We ran DFT (r2SCAN) on Al2B3 (space group #166) and found that its r2SCAN electron-phonon resistivity at 300 K in the lowest-resistivity direction, including any SOC correction is 5.76 uOhm cm.
When Pd4Pt2B (space group #70) is calculated with DFT (r2SCAN), the enthalpy of formation is -0.2 eV/atom.
When Nb2VO4 (space group #60) is calculated with r²SCAN+U, the compression modulus is 176 GPa.
We ran r²SCAN, for the best-conducting or the mean polarisation on Li3BC2 (space group #12) and found that its lowest plasmon resonance energy (max-conductivity or avg. polarization) is 3.75 eV.
We ran r²SCAN+rVV10 on a (101) slab of Mg2Zn2N2IBr (space group #61) and found that its E_surf is 0.8 J m-2.
We ran r²SCAN+rVV10 on PbLaInTe3 (space group #44) and found that its mean atomic volume is 35 Å^3/atom.
We ran DFT (r2SCAN) on Y2InBi3 (space group #164) and found that its shear modulus is 21 GPa and its elastic modulus (E) is 56 GPa.
When the (112) surface of CuAu-ordered GaAlAs2 (space group P-4m2) is calculated with DFT (r2SCAN), the E_surf is 0.8 J m-2.
When niobium monoselenide (space group #166) is calculated with DFT (r2SCAN), the shear modulus is 51 GPa and the elastic modulus (E) is 131 GPa.
We ran r²SCAN+rVV10 on Li3YP2 (space group P-3m1) and found that its shear modulus is 57 GPa and its elastic modulus (E) is 134 GPa.
We ran Boltzmann equation in PET-OMat, on a structure that the potential relaxed and DFT didn't on CaCuPt2O6 (space group #65) (temperature: 300) and found that its mean relative phonon linewidth at 300 K (BTE, machine-learning potential) is 0.88 %, its MLIP-BTE fraction of phonon thermal conductivity arising from intermode tunneling at 300 K is 0.71 %, its relative contribution of four-phonon processes to the scattering of heat-carrying modes at 300 K, from the Boltzmann transport equation with a machine-learned potential is 8.0 % and its κ-weighted median phonon MFP (MLIP, BTE, 300 K) is 107.1 nm.
When Ti4B2N3 (space group #164) is calculated with DFT (r2SCAN), the calculated band gap Eg is 0.0 eV.
We ran r²SCAN+U on CuAu2O4 (space group I41/a) and found that its maximum local magnetic moment is 0.62 μB, its volume magnetization μ0M is 0.11 T and its magnetic energy difference ΔE = E_other − EFM (lowest-energy other order) is 3 meV per magnetic atom.
When MnFe2CrO6 (space group #1) is calculated with r²SCAN+U with independent particles and r²SCAN+U's gap, where absorption reaches 1 per μm (remark: by direct transitions alone, 0.24 eV above the indirect gap), the E(α = 1 μm⁻¹) is 0.98 eV.
When C40 titanium disilicide is calculated with r²SCAN, for the best-conducting or the mean polarisation (remark: above a zero of ε1 at 1.62 eV that is too damped to count), the lowest plasmon resonance energy (max-conductivity or avg. polarization) is 19.35 eV.
When TlBaLaSi3O9 (space group #2) is calculated with DFT (r2SCAN), the mass density is 5.11 g/cm3, the energy above the convex hull of competing phases is 26 meV per atom and the crystal binding energy relative to isolated atoms is 6.21 eV/atom.
We ran r²SCAN+rVV10 on lutetium oxyselenide (space group #164) and found that its net spin moment is 0.0 μB per atom.
We ran DFT (r2SCAN) on MgNb6O16 (space group P1) (no spin) and found that its shear modulus is 65.3 GPa and its elastic modulus (E) is 171 GPa.
When AlNb3O6 (space group P6322) is calculated with DFT (r2SCAN), the mean atomic volume is 11 Å^3/atom.
We ran hybrid DFT (HSE06) on AgGaTe2 (space group I-42d) and found that its calculated minimum vertical gap between the valence and conduction bands is 1.25 eV. When it is measured, the band gap is 1.31 eV (chalcopyrite, 300 K, direct).
We ran r²SCAN+U on AgFeV2O7 (space group #2) and found that its phonon mean free path at 50% cumulative lattice thermal conductivity at 300 K (BTE, r2SCAN+U) is 2.1 nm and its four-phonon contribution to the total scattering rate of heat-carrying phonons at 300 K (BTE, r2SCAN+U) is 24.9 %.
When a (110) slab of YMnCo4 (space group #119) is calculated with DFT (r2SCAN), the E_surf is 2.0 J m-2.
When indium monoarsenide (space group #136) is calculated with G0W0 with spin-orbit coupling, the calculated band gap Eg is 0.4 eV. Measurements on InAs (cubic, F-43m) find a band gap of 0.35 eV (293 K).
When SnGeTe2 (space group R3m) is calculated with r²SCAN+rVV10, the lattice thermal conductivity along the most conductive direction at 300 K (BTE, r2SCAN) is 4.52 W/m·K.